Computed values

* V3S2, Ti atom occupying a vanadium lattice site (13-fold site) in a sheet, 16.7% Ti doping: WC (remark: doubtful) WF 4.28 eV